zinc-blende magnesium selenide, ε_biax = +1.5% in the (111) plane / PBEsol / volume per atom: 26.6 Å³ per atom
Pb2CGe (space group P3m1) / r²SCAN / volume per atom: 25.0 Å³ per atom
Cs3RbCu2P2 (space group Pm), under biaxial strain of -3.6% in the (100) plane, other dimensions fixed / PBEsol (remark: without LO-TO splitting) / highest-frequency Γ mode without LO–TO splitting: 362 cm-1
Nb2CuCS2 (space group P3m1), -1.5% biaxial strain in the (11-20) plane / HSE06 / lowest optical phonon frequency at Γ (imaginary shown as negative): 93.72 cm-1
Fr2MoOI5 (space group I4mm) / HISS (remark: not the ground state) / conduction-band effective mass: 1.21 m_e
YRuO3 (space group Pnma), ε_biax = +0.8% in the (010) plane / PBEsol / total magnetic moment per atom: 0.18 μ_B/atom
Lu2NSeF (space group C2/m) / PET-MAD-S 1.6 (machine-learned potential) / volume per atom: 17.4 Å³ per atom
Ba2CdAl2O6 (space group C2/m) / PBEsol / calculated band-gap energy: 2.03 eV
PbH4O2BrCl (space group Cm) / PBEsol / compression modulus: 9 GPa
Sn2ZrS4Se2 (space group P3m1) / r²SCAN+D3(BJ) (remark: without LO-TO splitting) / highest-frequency Γ mode without LO–TO splitting: 349 cm-1
K3Br2ClF6 (space group C2/m) / PBEsol / average high-frequency dielectric constant: 2.170 / mean long-wavelength refractive index: 1.473
Ti2AgAl3 (space group R-3m) / PBEsol+SOC / total magnetic moment per atom: 0.14 μ_B/atom